Formula  Space group  Case  Functional  Remark  Energy of formation [eV per atom]  experiment
orthorhombic Hf₂Pt₃Rh₃Zr₄  Pmmn  (2+2) SL  DFT-r2SCAN  -  -1.07  -
Cr4CoRh  F-43m  1 + 1 superlattice  DFT-r2SCAN  -  0.35  -
monoclinic Hf₂Se₃Te₃Ti₂  Pm  (1+1) SL  DFT-r2SCAN  doubtful: it includes the strain energy of another functional's geometry  -1.09  -
hexagonal ReTe₄W  P6̄m2  (1+1) SL  DFT (LDA)  doubtful: it includes the strain energy of another functional's geometry  0.06  -
orthorhombic GaHg₃Sr₄  Pmm2  -  rMS-RPBEl  doubtful: it includes the strain energy of another functional's geometry  -0.49  -
tetragonal CoFeMgNb  P4/nmm  (1+1) SL  DFT (LDA)  -  -0.09  -
tetragonal CuInPtZr  P4₂/mmc  -  DFT-r2SCAN  -  -0.61  -
monoclinic BCY₁₀  P2/m  (1+1) SL  BLYP  doubtful: it includes the strain energy of another functional's geometry  -0.10  -
monoclinic ordered Ba₀.₅Sr₀.₅S₃  Pc  (2+2) SL  DFT-PBEsol  -  -1.10  -
orthorhombic Au₂Bi₂CeLaSb₂  Pmm2  (1+1) SL  DFT-r2SCAN  doubtful: it includes the strain energy of another functional's geometry  -0.74  -
Ti4Fe2IrRh  P4/mmm  1 + 1 superlattice  DFT-PBEsol  -  -0.63  -
Ni4InSb  F-43m  -  DFT-PBEsol  -  0.01  -
orthorhombic B₃W₂  Cmcm  -  DFT-HSE06  -  -0.19  -
CuAl2-type NiTa₂  -  -  DFT-r2SCAN  -  -0.24  -
orthorhombic Hf₄Ir₃Rh₃  Cmme  (2+2) SL  TM  doubtful: it includes the strain energy of another functional's geometry  -0.72  -
monoclinic Al₃CuPt  P2/m  (1+1) SL  DFT-HSE06  -  -0.69  -
tetragonal AlGaIn₂Ta₂Zr₂  P4mm  (3+3) SL  rMS-RPBEl  doubtful: it includes the strain energy of another functional's geometry  -0.23  -
Sr2CeZrN4  P2/m  1 + 1 superlattice  DFT-PBEsol  -  -1.34  -
tetragonal GePdPt  P4/nmm  -  DFT-PBEsol  -  -0.47  -
tetragonal LiMg₂Y  P4/mmm  (1+1) SL  RPA@r2SCAN  -  -0.06  -
Cu3C  R-3c  -  TM  doubtful: it includes the strain energy of another functional's geometry  0.64  -
monoclinic Ge₂SSeSn₂Te₂  Pm  (1+1) SL  WC  doubtful: it includes the strain energy of another functional's geometry  -0.26  -
orthorhombic HfPt₃Zr₂  Immm  -  DFT-r2SCAN  -  -1.19  -
tetragonal FeMnP₂Ta₈  P422  (1+1) SL  DFT (LDA)  doubtful: it includes the strain energy of another functional's geometry  -0.42  -
MoAs2  Cmc21  -  r2SCAN+D3(BJ)  -  -0.28  -
orthorhombic Pt₅Sn  Cmmm  -  DFT-HSE06  doubtful: it includes the strain energy of another functional's geometry  -0.34  -
orthorhombic AlBi₄InSr₂  Pmma  (2+2) SL  DFT (LDA)  doubtful: it includes the strain energy of another functional's geometry  -0.46  -
A15 Nb₃Sb  -  -  DFT-HSE06  doubtful: it includes the strain energy of another functional's geometry  -0.45  -
tetragonal CoMnOs₂Sn₈  P422  (1+1) SL  MS-PBEl  doubtful: it includes the strain energy of another functional's geometry  -0.02  -
orthorhombic Ag₃Sn  -  -  PET-OMat-S (machine-learned potential)  -  -0.02  formation enthalpy -16.7 kJ/mol, or -0.0433 eV/atom (ε, 298 K, nominal composition Ag0.744Sn0.256, tin solution calorimetry)
Ti2GaO  P63/mmc  -  DFT-HSE06  -  -1.51  -
rhombohedral GeO₄SiV₂  R3̄m  (1+1) SL  BEEF-vdW  doubtful: it includes the strain energy of another functional's geometry  -1.61  -